Simulation summary

Calculations on YCuAl (space group P-62m) with DFT (r2SCAN) yield a formation energy per atom of -0.49 eV per atom.
Calculations on ZrHg (space group P4/mmm) with DFT (r2SCAN) yield a formation energy per atom of -0.25 eV per atom.